When the (001) surface plane of MnScGe (I4/mmm) (film thickness 20.1 Å) is calculated with HSE06 (remark: doubtful: the cells may be in different spin or electronic states, so their differences needn't come from the stated change), the density of states N(E) averaged over approximately E_F ± 0.2 eV is 0.452 states/eV per atom, the spin polarization near the Fermi level is -23.92 % and the largest local spin magnetic moment μ_spin is 3.790 μB. When Y3NiAl3Ge2 (P-62m) is calculated with r2SCAN, the density of states N(E) averaged over approximately E_F ± 0.2 eV is 0.472 states/eV per atom. When the (100) surface plane of AlPdMg4 (I422) (film thickness 16.8 Å) is calculated with HSE06, the density of states N(E) averaged over approximately E_F ± 0.2 eV is 0.378 states/eV per atom. We ran HISS on the (110) surface plane of Co2ZrHf3 (Pmc2_1) (film thickness 7.6 Å) and found that its density of states N(E) averaged over approximately E_F ± 0.2 eV is 0.538 states/eV per atom.